First-principles data

At the DD-PBE0 on HSE06 geometries level, an In substitutional on Ga neighboring a N monovacancy in alpha-GaN (charge +2, spin 1/2, about Cs symmetry, nucleus: Ga with 4 N at 1.92 to 1.95 Å, 3.22 Å from the atom with the most spin) shows a ⁶⁹Ga quadrupolar coupling constant CQ of 9.27 MHz and a spin-up minus spin-down electron count in the atom's Voronoi cell of 0.002 electrons.

At the DD-PBE0 on HSE06 geometries level, a vanadium substitutional on Ga in β-Ga2O3 (charge 0, spin 1, on the Ga site with 6 O at a mean 2.00 Å, about Cs symmetry, nucleus: Ga with 6 O at 1.94 to 2.08 Å, 3.11 Å from the atom with the most spin, mean of 2 alike) shows a ⁶⁹Ga quadrupolar coupling constant CQ of 11.0 MHz and a spin-up minus spin-down electron count in the atom's Voronoi cell of 0.002 electrons.